According to r²SCAN+rVV10, rhombohedral Ti2AsTe2 (R-3m) has an imaginary part of the dielectric constant due to interband transitions at 3 eV of 16 and an imaginary part of the dielectric constant due to interband transitions at 5 eV of 6.5.